Calculated properties

| crystal | space group | method | shear modulus (Hill average) [GPa] | Young's modulus (Hill average) [GPa] | highest zone-centre vibration of the computed cell [cm⁻¹] | energy of mixing from BaAuAs and BaPtAs in the P-6m2 structure [meV/atom] | Poisson's ratio (Hill average) | longitudinal speed of sound in a polycrystal [km/s] |
|---|---|---|---|---|---|---|---|---|
| Ba3Pt2AuAs3 | No. 155 | PET-MAD-S 1.6 (machine-learned potential) | 30.04 | 77.35 | 200.4 | -1.055 | 0.287 | 3.440 |